First-principles data

the gas-phase dissociative ionization e⁻ + Ti(vinyl)(OMe)3 → Ti(vinyl)(OMe)2 + OCH3⁺ (rearranged) + 2 e⁻ | ωB97M-V//ωB97X-D3(BJ) (remark: not checked against measurements) | thermochemical threshold energy at 0 K: 11.28 eV